Computed values

* monoclinic V₃Hf₂Ta₃C₈ in Pm, ε_biax = +1% in the (100) plane: DFT (PBE) longest distance from C to its first shell of neighbours 2.372 Å, strain normal to the (100) plane -0.497 %
* trigonal NdAuPb in P3̄m1: r2SCAN+D3(BJ) (remark: doubtful: it includes the strain energy of another functional's geometry) energy relative to the P63mc structure 68.63 meV/atom
* orthorhombic Hf₃VO₈ in Pmmm: DFT (PBEsol) (remark: doubtful) density of states within about 0.4 eV of the Fermi level 0.213 states/eV per atom, spin polarisation near the Fermi level 99.79 %
* Sn₄S₃Se, nanosheet: HSE06 hybrid DFT (remark: doubtful) electron affinity 3.14 eV
* GeBiSbTe₄, nanosheet, biaxial in-plane strain ε = -1%: HSE06 hybrid DFT (remark: doubtful: it includes the strain energy of another functional's geometry) energy relative to the unstrained cell -1.947 meV/atom
* Ge9SnSi2 in Cm: HSE06 hybrid DFT computed smallest direct gap 0.398 eV
* MgZnO2 in R-3m, -2% uniaxial strain along [0001]: rigid-ion Morse (force field) volume 9.2 Å³ per atom
* rhombohedral HPTe₃ in R3̄: vdW-DF-cx volume 22.6 Å³ per atom
* Co4HfNbSi4 in Cmmm: DFT (PBEsol) density of states within about 0.2 eV of the Fermi level 0.499 states/eV per atom
* PbS in Cmcm: DFT-LDA computed smallest direct gap 0.957 eV [expt.: PbS (rocksalt, Fm-3m): smallest direct gap = 0.41 eV (300 K)]
* ZnSn₃O₄, nanosheet: HSE06@PBE (remark: doubtful) ionization potential 6.00 eV
* fcc CrH₂: DFT (PBE) (remark: not the ground state) elastic Debye temperature 799.4 K